Computed values

GGA-PBEsol gives SnInNb4Hf4 in Cmmm, orthorhombic a density of states within about 0.2 eV of the Fermi energy of 0.843 states/eV per atom, an arithmetic mean of the Voigt and Reuss shear moduli of 49.04 GPa, a Young's modulus (Voigt–Reuss–Hill average) of 131.2 GPa, a Poisson's ratio (Voigt–Reuss–Hill average) of 0.338, a polycrystalline longitudinal sound velocity of 4.237 km/s and a polycrystalline shear wave velocity of 2.097 km/s. WC gives L12 Pd3Y in Pm-3m, cubic a density of states within about 0.2 eV of the Fermi energy of 0.569 states/eV per atom and a Fermi-surface average of vF of 4.123 10⁵ m/s.